Simulation summary

Q: What does BEEF-vdW give for the (001) surface plane of Sn2Lu (Cmcm, no. 63) (4.3 Å thick)?
A: The density of states within about 0.2 eV of the Fermi level is 0.240 states/eV per atom.

Task: estimate the r2SCAN result for the (10-10) surface plane of Sn2InPd2Au (P-3m1, no. 164) (7.9 Å thick) (remark: doubtful).
Answer: density of states within about 0.2 eV of the Fermi level 0.343 states/eV per atom